DFT results

HSE06 on r2SCAN geometries gives an O atom (bonded to 2 In and 2 Zn; 3.80 Å from the defect) at interstitial H (charge -1; as a hydroxyl; nearest metals Ga at 2.4 Å, Ga at 2.5 Å, Zn at 2.5 Å, Ga at 2.8 Å and In at 2.8 Å) in amorphous InGaZnO4 (cooled at 3 K/ps) (remark: such values missed their lab check; a learned potential made the glass; the structure isn't a minimum in HSE06; metals trap two of the electrons, and in HSE06 such forms are almost never as stable as charge +1; includes a lasting rearrangement of the glass) a ¹⁷O C_Q of 2.63 MHz.

DD-RSH-CAM gives an Al interstitial defect in cubic Cu₂O (Pn-3m) (remark: this charge state isn't settled) a nearest-neighbour Al–O distance, charge state +3 of 1.79 Å, a nearest-neighbour Al–O distance, charge state +2 of 1.75 Å and a nearest-neighbour Al–O distance, charge state +1 of 1.74 Å.

HISS predicts that holes self-trapped as a peroxide in the +2 charge state in amorphous gallium zinc oxide (Ga:Zn atomic ratio 5:1) (localized within a few Å of an O site at the valence band maximum, originally coordinated by two Ga (1.88, 1.91 Å) and one Zn (1.92 Å)) (remark: a learned potential made the glass; not checked against measurements, and a related check on crystals missed; a single hole may be bound too weakly; one site in one model) has an effective correlation energy U_eff of -1.09 eV.

DFT (PBEsol) predicts that interstitial H (Hᵢ) diffusion in monoclinic ZrO₂ (path: the lowest for long-range travel within one plane, charge -1) (remark: not checked against measurements) has a diffusion barrier of 1.44 eV, an activation volume for migration (positive when the barrier increases with pressure) of -1.3 Å3, a dE_m/dε for in-plane biaxial strain, (001) plane (ε > 0 in tension) of -6 meV/% and a change in migration barrier per unit tensile strain, uniaxial stress along [100] of 39 meV/%.

RPA@PBEsol//r2SCAN+rVV10 predicts that SiCl₄ adsorbed on a freestanding graphene sheet (molecular adsorption, coverage 0.77 nm⁻²) (remark: not checked against measurements) has an adsorption energy (negative if bound) of -0.36 eV.

LAK gives LiAg2Ge (Fm-3m) (r2SCAN structure) a ballistic conductance per unit area across the (001) plane of 0.652 ×10¹⁵ S/m², a ballistic conductance per unit area across the (110) plane of 0.642 ×10¹⁵ S/m² and a ballistic conductance per unit area across the (111) plane of 0.650 ×10¹⁵ S/m².

scalar-relativistic ωB97M-V predicts that an isolated pair of neutral Mg and Ca atoms (lowest electronic state found, relative to the separate atoms) (remark: not checked against measurements) has an interaction energy ΔE_int at 0.4 Å of 1121.3 eV, an interaction energy ΔE_int at 0.45 Å of 812.4 eV, an interaction energy ΔE_int at 0.5 Å of 597.5 eV, an interaction energy ΔE_int at 0.6 Å of 345.2 eV, an interaction energy ΔE_int at 0.7 Å of 217.3 eV and an interaction energy ΔE_int at 0.8 Å of 147.2 eV.

HSE06-D3(BJ)//r2SCAN+rVV10 predicts that the reaction EtOH → OEt* + H* (by O-H scission, opening one of the surface's Si-Si bonds; EtOH = ethanol) on Si(100)-(2×1), with one H on each dimer atom (1.18 nm² cell) (remark: not checked against measurements) has a ΔE, separated reactants → adsorbed products of -0.84 eV.

PW6B95-D3(BJ)//ωB97X-D3(BJ) gives the reactant complex of the gas-phase oxidative addition Ru(Me-amd)2(CO) + H2O → RuH(Me-amd)2(OH)(CO) (singlet; Me-amd: N,N'-dimethylacetamidinate) (remark: not checked against measurements) a relative enthalpy at 298 K (vs. separated reactants) of -73.4 kJ mol⁻¹.

scalar-relativistic r2SCAN predicts that an isolated pair of neutral F and Cs atoms (lowest electronic state found, spin-unrestricted) has a total spin squared ⟨S²⟩ at an interatomic distance of 1.1 Å of 0.00, a total spin squared ⟨S²⟩ at an interatomic distance of 1.2 Å of 0.00, a total spin squared ⟨S²⟩ at an interatomic distance of 1.3 Å of 0.00, a total spin squared ⟨S²⟩ at an interatomic distance of 1.4 Å of 0.00, a total spin squared ⟨S²⟩ at an interatomic distance of 1.5 Å of 0.00 and a total spin squared ⟨S²⟩ at an interatomic distance of 1.6 Å of 0.00.

CCSD(T)//ωB97X-D3(BJ) gives the gas-phase dissociative ionization e⁻ + BMe(PH3) → BMe + PH3⁺ + 2 e⁻ (remark: not checked against measurements; a ground state's spin is unsure) a thermochemical threshold at 0 K of 9.82 eV.

rev-vdW-DF2 gives MoO(CH₂CHCH₂) on Mo(110) a shortest bond between an Mo atom of the adsorbate and an Mo atom of the surface of 2.45 Å, a closest C(ads)–Mo(surf) contact of 2.32 Å, a closest H(ads)–Mo(surf) contact of 2.09 Å, a closest O(ads)–Mo(surf) contact of 2.09 Å, a length of the longest Mo-C bond within the adsorbed species of 2.40 Å and a longest C-C bond length in the adsorbate of 1.50 Å.

DFT-LDA predicts that HfO₂:Ba (6.25 cat%) in the monoclinic P21/c phase with compensating V_O on 3.12% of sites (in-plane lattice fixed to the polar phase's (001) plane at 0% biaxial strain, most stable orientation of this phase, one Hf₃₀Ba₂O₆₂ special quasirandom structure) (remark: not checked against measurements) has a shortest pseudocubic lattice parameter of 4.973 Å, a bpc (apc ≤ bpc ≤ cpc) of 5.226 Å and a longest pseudocubic lattice parameter of 5.292 Å.

scalar-relativistic Hartree-Fock predicts that an isolated pair of neutral H and Bi atoms (lowest electronic state found, relative to the separate atoms) (remark: not checked against measurements; lacks spin-orbit coupling, which matters here) has an interaction energy ΔE_int at 1.1 Å of 7.610 eV, an interaction energy ΔE_int at 1.2 Å of 4.068 eV, an interaction energy ΔE_int at 1.3 Å of 1.771 eV, an interaction energy ΔE_int at 1.4 Å of 0.315 eV and an interaction energy ΔE_int at 1.5 Å of -0.568 eV.

r2SCAN + Boltzmann transport predicts that the (110) surface of fluorite AuAl₂ with one F adatom per cell (surface unit cell of area 153 Å²) (remark: this method missed its lab check on pure metals; the bare face reconstructs in this cell) has a fraction of drift momentum lost in surface scattering, 1 - p (0 if specular) of 0.398, a direction-averaged (ρ − ρ_bulk)·d per surface of a thick film of 7.06 μΩ cm nm, a thickness-normalised excess resistivity Δρ·d for one surface of a thick film, current in the [1-10] direction of 5.40 μΩ cm nm, a thickness-normalised excess resistivity Δρ·d for one surface of a thick film, current in the [001] direction of 8.68 μΩ cm nm, a diffuse scattering cross-section per defect, σ_diff of 17.4 Å² and a Δ(ρt) relative to the clean surface, per defect per nm² of 3.09 μΩ cm nm.

HSE06 (relaxed in HSE06) gives a substitutional nitrogen impurity (N_O) in amorphous In-Ga-Zn-O of composition In:Ga:Zn = 4:2:3 (O site originally coordinated by Ga (1.80 Å), Zn (1.89 Å) and In (2.14 Å)) (remark: a learned potential made the glass; not checked against measurements, and a related check on crystals missed; one site in one model) a (+1/0) defect level below the bottom of the conduction band of 0.78 eV, a (0/-1) defect level below the bottom of the conduction band of 1.05 eV, a (+1/-1) defect level above the top of the valence band of 1.38 eV, a (+1/0) defect level above the top of the valence band of 1.51 eV and a (0/-1) defect level above the top of the valence band of 1.24 eV.